{"formula": "Σ17 (334)[1-10] symmetric tilt GB of CsCl-type IrAl", "xc": "RPBE", "remark": "not checked against measurements", "W_sep [J/m²]": 2.86}
{"formula": "Σ27 (115)[1-10] symmetric tilt grain boundary in diamond-cubic Ge", "xc": "r2SCAN", "remark": "not checked against measurements", "W_sep [J/m²]": 1.81}
{"formula": "the Σ19 (532)[-111] symmetric tilt grain boundary in bcc W", "xc": "PBEsol", "remark": "not checked against measurements", "W_sep [J/m²]": 5.51}
{"formula": "Σ67 (337)[1-10] symmetric tilt grain boundary in rock-salt HfN", "xc": "PBEsol", "remark": "not checked against measurements; may depend on the cell's size", "W_sep [J/m²]": 2.81}
{"formula": "Σ59 (7-13)[11-2] symmetrical tilt grain boundary in face-centered cubic copper", "xc": "RPBE", "remark": "not checked against measurements", "W_sep [J/m²]": 1.93}
{"formula": "Σ33(225) symmetric tilt grain boundary with a [1-10] tilt axis in BCC Ta", "xc": "RPBE", "remark": "not checked against measurements; may depend on the cell's size", "W_sep [J/m²]": 4.18}
{"formula": "(21-33) twin interface in TaN (WC type)", "xc": "PBEsol", "remark": "not checked against measurements; a lower structure may exist; the cut leaves faces that lie above the crystal's plain ones", "W_sep [J/m²]": 4.27}
{"formula": "Σ31 (7-32)[11-2] symmetric tilt grain boundary in CsCl-type RuAl", "xc": "PBEsol", "remark": "not checked against measurements", "W_sep [J/m²]": 4.07}
{"formula": "Σ3 (22-1)/(001)[1-10] asymmetric tilt grain boundary in fluorite CoSi2", "xc": "RPBE", "remark": "not checked against measurements; may include another fault beside the boundary; a lower structure may exist; may not be converged", "W_sep [J/m²]": 2.74}
{"formula": "Σ5 (210)[001] symmetric tilt grain boundary in C11b MoSi2", "xc": "RPBE", "remark": "not checked against measurements", "W_sep [J/m²]": 2.86}
{"formula": "[-111] symmetric tilt grain boundary Σ67(972) in FCC Rh", "xc": "PBEsol", "remark": "not checked against measurements", "W_sep [J/m²]": 4.16}
{"formula": "the Σ3 (112)[1-10] symmetric tilt grain boundary in fcc Al", "xc": "RPBE", "remark": "not checked against measurements", "W_sep [J/m²]": 1.36}